compound	symmetry	system	functional	remark	result
zinc cobaltite	Fd-3m, #227	-	r²SCAN+U	-	ε$_s$ 9
Hf$_2$ZrNi$_4$Bi$_4$	I-42m, #121	electron transport	HSE06 + spin-orbit coupling	-	600 K Seebeck coefficient when doped to 1e+18 carriers per cubic centimeter -548 μV/K; 600 K Seebeck coefficient when doped to 1e+19 carriers per cubic centimeter -413 μV/K; 600 K Seebeck coefficient when doped to 1e+20 carriers per cubic centimeter -230 μV/K; 600 K Seebeck coefficient when doped to 1e+21 carriers per cubic centimeter -91 μV/K
AgCuZnSnTe$_4$	I-4, #82	electron transport	HSE06 + spin-orbit coupling	-	300 K Seebeck coefficient when doped to 1e+18 carriers per cubic centimeter -342 μV/K; 300 K Seebeck coefficient when doped to 1e+19 carriers per cubic centimeter -172 μV/K; 300 K Seebeck coefficient when doped to 1e+20 carriers per cubic centimeter -59 μV/K
SrGa$_2$As$_2$	P2/m, #10	hole carriers	r²SCAN + spin-orbit coupling	The undoped crystal's own electrons and holes change the coefficient by 10 μV/K or more up to 10¹⁹ per cm³ at 900 K, and the second set's often at heavier doping and lower temperature too. Those values hang on the gap, and on giving electrons and holes the same relaxation time. r2SCAN usually makes a gap too narrow. HSE06 gives these bands a gap of 0.83 eV	900 K Seebeck coefficient when doped to 1e+18 carriers per cubic centimeter 124 μV/K; 900 K Seebeck coefficient when doped to 1e+19 carriers per cubic centimeter 341 μV/K; 900 K Seebeck coefficient when doped to 1e+20 carriers per cubic centimeter 165 μV/K
Rb2NaAl3F12	P21/m	-	DFT-r2SCAN	-	distance to the convex hull 0.0 meV/atom; cohesive energy 4.98 eV/atom; density 3.44 g/cm³
Ba2Cu3F12	P-1	-	PBEsol+U	-	frequency of the highest polar LO mode 542 cm^-1
wadsleyite (Mg2SiO4)	Imma	electrons	r²SCAN + spin-orbit coupling	-	900 K Seebeck coefficient when doped to 1e+18 carriers per cubic centimeter -521 μV/K; 900 K Seebeck coefficient when doped to 1e+19 carriers per cubic centimeter -325 μV/K; 900 K Seebeck coefficient when doped to 1e+20 carriers per cubic centimeter -145 μV/K
La2MoO6	I-42m	electrons	HSE06 + spin-orbit coupling	-	900 K Seebeck coefficient when doped to 1e+18 carriers per cubic centimeter -842 μV/K; 900 K Seebeck coefficient when doped to 1e+19 carriers per cubic centimeter -643 μV/K; 900 K Seebeck coefficient when doped to 1e+20 carriers per cubic centimeter -445 μV/K; 900 K Seebeck coefficient when doped to 1e+21 carriers per cubic centimeter -245 μV/K
W$_2$MoSe$_2$S$_4$	P-6m2, #187	-	r²SCAN+rVV10	-	calculated band-gap energy 1.1 eV
Y2CuAuO4	P-6m2	-	DFT-r2SCAN	-	1D u$_{rms}$(Y) at 0 K 0.039 angstrom; 1D u$_{rms}$(Cu) at 0 K 0.050 angstrom; 1D u$_{rms}$(Au) at 0 K 0.037 angstrom; 1D u$_{rms}$(O) at 0 K 0.055 angstrom
SrAu$_2$Ga$_2$	P4/nmm, #129	-	DFT-r2SCAN	-	relative increase in electrical resistivity with temperature at 300 K 0.34 % per K; volume resistivity at 77 K 6.3 uOhm cm; resistivity of a 8 nm nanowire along the most favorable of the three axes at 300 K 35 uOhm cm; electronic mean free path λ at T = 300 K weighted by contribution to the current 5.2 nm; Drude momentum relaxation time at 300 K 6.2 fs; electronic thermal conductivity from the Wiedemann–Franz law at 300 K 25 W m⁻¹ K⁻¹
Zn$_2$PN$_3$	Cmc2$_1$, #36	electron transport	PBEsol on HSE06 bands	Along at least one direction, the mobility isn't converged	band-edge effective density of states at T = 300 K 0.50 ×10¹⁹ per cm³; modeled Seebeck coefficient at a carrier concentration of 1 × 10¹⁸ cm⁻³ and 300 K -310 μV/K; PF_max (model, 300 K) 7.1 μW/(cm K²); high-frequency dielectric constant 4.80; static dielectric constant 10.4; ħω_max 137 meV